First-principles data

compound & symmetry & system & functional & Bader charge on Cd in the most stable configuration [e] & μ(Cd) in the lowest-energy state [μB] & relaxation volume Ω_rel of the lowest-energy state [Å^3] & d_min(Cd-Mo) in the lowest-energy configuration [angstrom] \\
\hline
cubic molybdenum & Im-3m, no. 229 & Cd diffusion via vacancies, replacing molybdenum, with a molybdenum-site vacancy as its partner & r2SCAN & -0.23 & 0 & -3.3 & 2.75 \\